Calculations on one N atom replacing one O atom in a-InGaZnO4 cooled at a rate of 3 K ps⁻¹ (at an O site originally bonded to Zn at 1.96 Å, Ga at 2.02 Å, In at 2.19 Å, In at 2.26 Å, Fermi level at the conduction band minimum, against ½N2 and ½O2) with r²SCAN (remark: a learned potential made the glass; not checked against measurements, and a related check on crystals missed; a single hole may be bound too weakly; one site in one model) yield a formation energy (charge 0) of 4.73 eV. Calculations on B on Si's site next to Ga on Si's site in α-quartz SiO2 (space group P3221) (charge -1, spin 1/2, about C1 symmetry, nucleus: Si with 4 O at 1.60 to 1.62 Å, 3.56 Å from the atom with the most spin) with r²SCAN on HSE06 geometries (remark: the isotropic part lacks core polarization) yield an isotropic ²⁹Si hyperfine coupling a of 4.20 MHz and an axial ²⁹Si hyperfine coupling b (A∥ = a + 2b) of -0.54 MHz.